Mg3HfCu8 (P3m1, #156) / DFT (r2SCAN) / formation enthalpy: -0.14 eV atom⁻¹
Y6Pd2Al (Immm) / DFT (r2SCAN) / formation enthalpy: -0.54 eV atom⁻¹
SrZnSbH (P4/nmm, #129) / DFT (r2SCAN) / formation enthalpy: -0.66 eV atom⁻¹
LaPt2Ge (Pnma, #62) / DFT (r2SCAN) / formation enthalpy: -1.06 eV atom⁻¹
ZrNbAg (P4/nmm, #129) / DFT (r2SCAN) / formation enthalpy: -0.07 eV atom⁻¹
BaZr3Se6 (P21/m, #11) / r2SCAN+rVV10 / formation enthalpy: -1.71 eV atom⁻¹
TiTaGeC (P63mc, #186) / DFT (r2SCAN) / formation enthalpy: -0.73 eV atom⁻¹
Ce2ONTe (I-4m2) / DFT (r2SCAN) / formation enthalpy: -2.49 eV atom⁻¹
Sc4GeSbSe2 (P2/m, #10) / DFT (r2SCAN) / formation enthalpy: -1.45 eV atom⁻¹
Mn2Fe (Cmcm, #63) / DFT (r2SCAN) / formation enthalpy: 0.10 eV atom⁻¹
C14H9ClN2O2 (P21) / r2SCAN+rVV10 / formation enthalpy: -0.09 eV atom⁻¹
Na3Bi2SbS6 (C2/m, #12) / DFT (r2SCAN) / formation enthalpy: -0.83 eV atom⁻¹